First-principles data

PdTe2 (R-3m) | r²SCAN | E_form -0.31 eV per atom [measured: PdTe2 (P-3m1): formation enthalpy = -75.75 kJ/mol (298.15 K, solution calorimetry)]
Co5AsO8 (C2/m) | r²SCAN+U | incompressibility 173 GPa
HgBeTe2 (101) (P42/m) | r²SCAN+rVV10 | ionization potential 5.65 eV
Li12MnO7 (C2) | r²SCAN+U | incompressibility 85 GPa
Ag3Cu4O8 (P-1) | r²SCAN | incompressibility 71 GPa
Bi2CrSbS6 (Pmn21) | r²SCAN+rVV10 | E_form -0.55 eV per atom
LuSAG (Lu3Sc2Al3O12) | r²SCAN | V/N 11.4 A^3/atom
Ga2HfO3 (Cmcm) | r²SCAN | net spin moment 0.00 μB/atom